[r²SCAN] ordered In0.25Al0.75P0.75As0.25 [No. 156]: density ρ = 3.375 g/cm³, ⟨dNN⟩ = 2.407 angstrom, a-axis lattice constant = 3.972 angstrom, c-axis lattice parameter = 13.09 angstrom, As-site bond length averaged over the 4 nearest neighbours = 2.448 angstrom